Computed values

formula & space group & system & theory & partial charge on antimony from Bader analysis [e] & local magnetic moment on Sb [μ_B] & defect relaxation volume [Å^3] & nearest Sb–N separation [angstrom] \\
\hline
WN & Pm-3m & added Sb atom, having taken the site of one W, which it pushed off & r²SCAN & 1.31 & 0 & 13.6 & 2.11 \\